First-principles data

| Crystal | Case | Theory | Remark | C 1s core ionization energy (relative to the vacuum level of the surface with no adsorbate, calibrated using one experimental peak) [eV] |
|---|---|---|---|---|
| α-cristobalite SiO<sub>2</sub>(101) with 4.9 Q³ silanols/nm² | C atom (in C4H12NOSi; bonded to 3 H and N; one of 2 alike) of the adsorbed product of the step O-SiMe2(NMe2)* + N2O → O-SiMe(NMe2)(OMe)* + N2 (earlier: SiMe2(NMe2)2 binds at O-H and loses NMe2 as HNMe2), surface concentration Γ = 0.61 nm⁻² | HSE06 ΔSCF on r²SCAN+rVV10 geometries | its lab check passed, but had no case like this; the product may have lower forms | 291.38 |